Q: What does r2SCAN+rVV10 give for C3H9AlO9 in R-3?
A: The heat of formation is -1.3 eV per atom.

Task: estimate the r²SCAN result for Sc5MgGa3 in P63/mcm.
Answer: heat of formation -0.5 eV per atom

Q: What does r²SCAN give for Ta2Ru5AlB2 in P4/mbm?
A: The heat of formation is -0.7 eV per atom.

Task: estimate the r²SCAN result for RbLiRe2O8 in C2/m.
Answer: heat of formation -2.0 eV per atom

Task: estimate the r2SCAN+rVV10 result for EuGa2Se2S2 in Cccm.
Answer: heat of formation -1.3 eV per atom

Q: What does r²SCAN give for Ti6MnAl3 in P21/m?
A: The heat of formation is -0.3 eV per atom.

Task: estimate the r2SCAN+rVV10 result for RbLiCuBr4 in P-1.
Answer: heat of formation -1.2 eV per atom

Q: What does r2SCAN+rVV10 give for VSeBr in C2/m?
A: The heat of formation is -1.1 eV per atom.

Q: What does r2SCAN+rVV10 give for NaLi2PuBi2 in P-3m1?
A: The heat of formation is -0.7 eV per atom.

Q: What does r²SCAN give for RuAgP in P4/nmm?
A: The heat of formation is -0.4 eV per atom.

Task: estimate the r²SCAN result for Sr2ZnGa2 in C2/m.
Answer: heat of formation -0.4 eV per atom

Task: estimate the r²SCAN result for Li2HgO2 in I4/mmm.
Answer: heat of formation -1.4 eV per atom

Task: estimate the r2SCAN+rVV10 result for SrCuInTe3 in P21/m.
Answer: heat of formation -0.8 eV per atom

Task: estimate the r2SCAN+U+rVV10 result for KAgMoCl6 in P-31c.
Answer: heat of formation -1.2 eV per atom

Task: estimate the r²SCAN result for Sr2RhPt in Amm2.
Answer: heat of formation -0.5 eV per atom

Q: What does r²SCAN give for ZrSnSb in Fddd?
A: The heat of formation is -0.4 eV per atom.

Q: What does r²SCAN give for TaPd4Pt4 in I4/mmm?
A: The heat of formation is -0.4 eV per atom.

Task: estimate the r²SCAN result for La2CuAlSe5 in Cmc21.
Answer: heat of formation -1.6 eV per atom

Q: What does r2SCAN+rVV10 give for C12H10CoN2O6 in C2/c?
A: The heat of formation is -0.4 eV per atom.

Task: estimate the r²SCAN result for Ni4CuZn5 in P4/mmm.
Answer: heat of formation -0.2 eV per atom

Task: estimate the r²SCAN result for Mg2PtSn in P63/mmc.
Answer: heat of formation -0.6 eV per atom

Q: What does r2SCAN+U+rVV10 give for GaVBr4 in C2/m?
A: The heat of formation is -0.9 eV per atom.

Q: What does r²SCAN give for LaNi3 in R-3m?
A: The heat of formation is -0.3 eV per atom.
As measured, it has a formation enthalpy of -84.1 kJ/mol.

Task: estimate the r²SCAN result for Ca8AsP5 in I-4.
Answer: heat of formation -1.3 eV per atom

Q: What does r²SCAN give for LaIrCu in Imma?
A: The heat of formation is -0.5 eV per atom.

Task: estimate the r2SCAN+rVV10 result for UOI in C2/m.
Answer: heat of formation -2.4 eV per atom

Q: What does r²SCAN give for Ti2NiZn in Pmma?
A: The heat of formation is -0.3 eV per atom.

Task: estimate the r2SCAN+rVV10 result for KTl2UTe4 in P2/m.
Answer: heat of formation -0.7 eV per atom

Q: What does r²SCAN give for V3Cr3Mn2 in Pmmm?
A: The heat of formation is -0.1 eV per atom.

Q: What does r²SCAN give for NaAcRuH6 in P3m1?
A: The heat of formation is -0.5 eV per atom.

Task: estimate the r²SCAN result for CuAg14Au in Amm2.
Answer: heat of formation 0.0 eV per atom

Q: What does r²SCAN give for NbAuGa2 in P4/mmm?
A: The heat of formation is -0.3 eV per atom.